When Al2Ga2Sb3Bi in Pmm2, No. 25 is calculated with PET-MAD-S 1.6 (machine-learned potential), the average volume per atom is 30 Å³/atom.